First-principles data

formula	space group	theory	result
CaOs2O6	Pnma	r2SCANh	calculated direct band gap 1.43 eV; mass density 8.11 g/cc; formation energy with respect to competing phases -43 meV/atom
Ti2VGa	Cmcm	DFT-r2SCAN	bulk modulus B 123 GPa